Simulation summary

MnFe₂PtNi₂ (space group P4mm), neutral vacancy on the iron sublattice (next to 4 Fe, 4 Ni and 4 Pt), 54-site supercell; r²SCAN (remark: not the ground state); density of states within about 0.4 eV of the Fermi energy: 0.670 states/eV per atom; spin polarisation of the electronic states near the Fermi level: -54.57 %; total spin moment m_s of the cell: 104.7 Bohr magnetons; highest spin moment of any atom: 3.903 Bohr magnetons
Sc₂Ag₃ (space group I4/mmm); OFR2; density of states within about 0.4 eV of the Fermi energy: 0.663 states/eV per atom
dimagnesium germanide (Mg₂Ge) (space group P31m); SCAN; density of states within about 0.4 eV of the Fermi energy: 0.212 states/eV per atom
Ru6IrAg (space group P4/mmm), neutral Ir-on-Ag antisite, 32-atom cell; HSE06; density of states within about 0.4 eV of the Fermi energy: 0.844 states/eV per atom
Ta2Co (space group I4/mcm); LAK; density of states within about 0.4 eV of the Fermi energy: 0.856 states/eV per atom
Au₈CuGe₂ (space group C2/m), neutral interstitial nitrogen atom, 33-site supercell; PBEsol; density of states within about 0.4 eV of the Fermi energy: 0.308 states/eV per atom
θ-tantalum(III) nitride (space group P6̄m2), barium atom occupying a tantalum lattice site, substitution level 1/18; r²SCAN+SOC; density of states within about 0.4 eV of the Fermi energy: 0.180 states/eV per atom
Ba₃Pd₄Au₄ (space group I4̄2m), neutral interstitial hydrogen atom, 33-site supercell; mBEEF; density of states within about 0.4 eV of the Fermi energy: 0.216 states/eV per atom
B2 ruthenium monosilicide, palladium atom occupying a ruthenium lattice site, substitution level 1/16; HSE06; density of states within about 0.4 eV of the Fermi energy: 0.197 states/eV per atom
La₂Fe₂GeSi (space group P4mm); LDA; density of states within about 0.4 eV of the Fermi energy: 0.923 states/eV per atom
LaPdCuZn (space group R3m); N12; density of states within about 0.4 eV of the Fermi energy: 0.682 states/eV per atom
Sr₂Cu₃O₅ (space group Cmmm); SOGGA; density of states within about 0.4 eV of the Fermi energy: 0.274 states/eV per atom
Ti₂TaSn (space group P4₂/mmc), neutral antisite titanium on the tantalum sublattice, 32-site supercell; r²SCAN+SOC; density of states within about 0.4 eV of the Fermi energy: 1.321 states/eV per atom
Mg₅Sn₂ (space group C2/c), neutral vacancy on the tin sublattice, 28-site supercell; r²SCAN+SOC; density of states within about 0.4 eV of the Fermi energy: 0.347 states/eV per atom
CrZrCN (space group R3m), neutral vacancy on the nitrogen sublattice, 28-site supercell; r²SCAN+rVV10 (remark: not the ground state); density of states within about 0.4 eV of the Fermi energy: 0.292 states/eV per atom; spin polarisation of the electronic states near the Fermi level: 33.61 %; total spin moment m_s of the cell: 18.92 Bohr magnetons; highest spin moment of any atom: 2.515 Bohr magnetons
YScCr₂O₈ (space group I4̄m2); r²SCAN; density of states within about 0.4 eV of the Fermi energy: 0.335 states/eV per atom; spin polarisation of the electronic states near the Fermi level: 99.73 %; highest spin moment of any atom: 0.935 Bohr magnetons